DFT results

In2GaAl2N5 [R3m] (+2% uniaxial strain along [1-100]) was studied in GGA-PBEsol, where its frequency of the lowest Γ-point optical mode (negative values denote imaginary frequencies) equals 60.02 cm^-1. YGaV2O8 [I-4] was studied in GGA-PBEsol, where its frequency of the lowest Γ-point optical mode (negative values denote imaginary frequencies) equals -61.31 cm^-1, its average ε_∞ equals 6.013, its static refractive index n(0) averaged over directions equals 2.452 and its optical birefringence (extraordinary minus ordinary) equals -0.191. CoAl7 [Fm-3m] (on the lattice of CoPd7) was studied in HSE (remark: doubtful), where its frequency of the lowest Γ-point optical mode (negative values denote imaginary frequencies) equals 125.7 cm^-1. Within r²SCAN, ScHfMo4 [F-43m] (at 5 GPa) is found to have a frequency of the lowest Γ-point optical mode (negative values denote imaginary frequencies) of 144.5 cm^-1. Si2SnGe [Cc] (+2% uniaxial strain along [001]) was studied in GFN1-xTB (tight binding), where its frequency of the lowest Γ-point optical mode (negative values denote imaginary frequencies) equals 46.73 cm^-1. Within SevenNet-l3i5 (machine-learned potential), Ga2BAlN3Sb [Pm] (on the lattice of Ga2BAlN3As) is found to have a frequency of the lowest Γ-point optical mode (negative values denote imaginary frequencies) of 73.20 cm^-1. Sc2Mg [Cmcm] was studied in PET-OMat-S (machine-learned potential), where its frequency of the lowest Γ-point optical mode (negative values denote imaginary frequencies) equals 97.29 cm^-1. InFeB2O6 [R-3] (+1% uniaxial strain along [11-20]) was studied in HSE (remark: not the ground state), where its frequency of the lowest Γ-point optical mode (negative values denote imaginary frequencies) equals 180.2 cm^-1.